Within RPBE ΔSCF on r2SCAN+rVV10 geometries, a surface Rh atom (bonded to 9 Rh, and to Cl and W of the adsorbate; 0.2 Å above the adsorbate-free surface's top heavy atom; one of 2 alike) beside intact adsorbed WCl5 on clean Rh(111) (coverage 1.01 per nm²) (remark: its lab check passed, but had no case like this; includes a rearrangement of the slab; may be in another magnetic state; at best metastable, as a reacted form is lower) is found to have a Rh 3d5/2 core-level binding energy relative to E_F (calibrated against one experimental peak) of 307.00 eV and a Rh 3d5/2 BE shift from the substrate signal of -0.21 eV.